DFT results

ordered MoSSe0.75Te0.25 (P3m1, no. 156) (+1.5% biaxial strain in the (0001) plane) was studied in PBE+D3(BJ), where its average volume per atom equals 19.4 Å³/atom.

Within PBE+D3(BJ), ordered NbSe1.5Te0.5 (P3m1, no. 156) is found to have a DOS near E_F (about ±0.2 eV) of 0.878 states/eV per atom.

Within PBE, Y2InN3 (C2/m) (remark: doubtful) is found to have a m_e* of 0.40 m_e.

A nanosheet of ZrS2 (+4% uniaxial strain along a shortest lattice vector) was studied in r2SCAN, where its computed bandgap energy equals 1.60 eV.

Cu2Cr2PAs (P4mm) (+5.4% shear strain between [110] and [001]) was studied in PBEsol, where its DOS near E_F (about ±0.2 eV) equals 0.493 states/eV per atom, its spin polarisation in the vicinity of the Fermi level equals -0.80 %, its maximum atom-resolved spin moment equals 2.348 Bohr magnetons, its strain-induced change in total energy equals 6.111 meV atom⁻¹ and its shear stress σ_s equals 2.777 GPa.

ZnSnO3 (C2/m) (+3% uniaxial strain along [001], other dimensions held) was studied in rigid-ion Morse (force field), where its strain-induced change in total energy equals 6.957 meV atom⁻¹ and its tension-positive uniaxial stress equals 6.050 GPa.

Within LDA, Mn2CoNiGe2 (P-6m2) (-1.5% biaxial strain in the (0001) plane) is found to have a total magnetic moment per atom of 0.79 μB per atom.

Experiment gives Co0.25Ni0.75 (alloy, fcc, Fm-3m) a saturation moment per atom of 0.876 μB (298 K). Within LDA, CoNi3 (R-3m) is found to have a total magnetic moment per atom of 0.82 μB per atom.

Within PBEsol, a nanosheet of ordered Hf0.5Zr0.5SSe (+2% biaxial strain in its plane) is found to have an E_vac − E_VBM of 5.98 eV.

Within LDA, NbW2Ge3Si3 (I4mm, no. 107) is found to have a DOS near E_F (about ±0.2 eV) of 0.257 states/eV per atom.

Within SevenNet-0 (machine-learned potential), BaSrHfSnO6 (P4/nmm, no. 129) is found to have a heat of formation of -2.82 eV atom⁻¹.

In experiments on ZnF2 (P42/mnm), a = 4.703, c = 3.133 Å (tetragonal) and the density is 5 g/cm³ (298 K). rutile-type ZnF2 was studied in PBE, where its a equals 4.801 Å, its c equals 3.175 Å, its D_calc equals 4.691 g/cm3, its mean nearest-neighbor separation equals 2.067 Å, its minimum distance from F to its nearest neighbors equals 2.067 Å and its longest center-to-vertex distance in the F coordination polyhedron equals 2.070 Å.

HfGeSi2O8 (Imm2, no. 44) was studied in GLLB-SC, where its computed lowest direct bandgap equals 5.104 eV.

Within PBE, a nanosheet of MoTe2 (+6% biaxial strain in its plane) is found to have a strain-induced change in total energy of 74.64 meV atom⁻¹ and a mean in-plane 2D stress (positive = tensile) of 4.887 N/m.

Within rigid-ion Morse (force field), Ba2ZrSnO6 (P4/mmm, no. 123) is found to have an average volume per atom of 14.4 Å³/atom.

Within PBE, PbSiC2 (P3m1, no. 156) (-0.5% biaxial strain in the (10-10) plane) (remark: without LO-TO splitting) is found to have a highest-frequency Γ mode without LO–TO splitting of 787 cm⁻¹.

As measured, C (Fd-3m) has a highest zone-centre phonon of 1331 cm⁻¹ (diamond, Raman). Within PBEsol, C (Fd-3m) (remark: without LO-TO splitting) is found to have a highest-frequency Γ mode without LO–TO splitting of 1306 cm⁻¹.

Within PET-MAD-S 1.6 (machine-learned potential), NbTiV2Si4 (Pmmm, no. 47) is found to have a lowest ω_opt(Γ) (< 0 if imaginary) of 56.45 cm⁻¹.

B2AlP2As (P3m1, no. 156) (-1.2% uniaxial strain along [0001]) was studied in PBE+D3, where its lowest ω_opt(Γ) (< 0 if imaginary) equals 102.9 cm⁻¹.

YB12 (Fm-3m, no. 225) (on the lattice of ZrB12) was studied in PBEsol, where its mean nearest-neighbor separation equals 1.770 Å and its mean distance between the yttrium site and the 24 closest atoms equals 2.737 Å.

HfMoN2 (P-6m2, no. 187) was studied in PBE, where its average volume per atom equals 12.7 Å³/atom.

Within LDA, ordered In0.25Ga0.5Al0.25As (Cm, no. 8) is found to have a hole effective mass (harmonic mean over directions) of 0.086 m_e.

ordered W0.375Mo0.625N (P3m1, no. 156) (+3% biaxial strain in the (0001) plane) was studied in PET-OMat-S (machine-learned potential), where its average volume per atom equals 10.6 Å³/atom.

BaPbZr2O6 (I4mm, no. 107) (+0.5% uniaxial strain along [100]) was studied in MACE-MPA-0 (machine-learned potential), where its average volume per atom equals 15.4 Å³/atom.